{"compound": "SiH3Cl adsorbed on Mo(110)", "method": "RPBE//rev-vdW-DF2", "remark": "the same calculation in rev-vdW-DF2 missed its lab check on binding energies; some starts fell apart, so it may be short-lived", "harmonic Gibbs free energy of adsorption at 10 Pa and 200 °C [eV]": -0.66, "harmonic Gibbs free energy of adsorption at 10 Pa and 300 °C [eV]": -0.42, "harmonic Gibbs free energy of adsorption at 10 Pa and 400 °C [eV]": -0.17}
{"compound": "CH3 adsorbed on Ru/Si-terminated CsCl-type RuSi(110)", "method": "RPBE//rev-vdW-DF2", "remark": "the same calculation in rev-vdW-DF2 missed its lab check on binding energies", "harmonic Gibbs free energy of adsorption at 10 Pa and 200 °C [eV]": -0.15, "harmonic Gibbs free energy of adsorption at 10 Pa and 300 °C [eV]": 0.07, "harmonic Gibbs free energy of adsorption at 10 Pa and 400 °C [eV]": 0.29}
{"compound": "adsorbed cyclo-C(CH2)CHCHCHCH on the (0001) surface of ruthenium", "method": "RPBE//rev-vdW-DF2", "remark": "the same calculation in rev-vdW-DF2 missed its lab check on binding energies", "harmonic Gibbs free energy of adsorption at 10 Pa and 200 °C [eV]": -0.66, "harmonic Gibbs free energy of adsorption at 10 Pa and 300 °C [eV]": -0.38, "harmonic Gibbs free energy of adsorption at 10 Pa and 400 °C [eV]": -0.09}
{"compound": "PF3 on the (111) surface of rhodium", "method": "rev-vdW-DF2", "remark": "this method missed its lab check on binding energies", "harmonic Gibbs free energy of adsorption at 10 Pa and 200 °C [eV]": -0.54, "harmonic Gibbs free energy of adsorption at 10 Pa and 300 °C [eV]": -0.29, "harmonic Gibbs free energy of adsorption at 10 Pa and 400 °C [eV]": -0.04}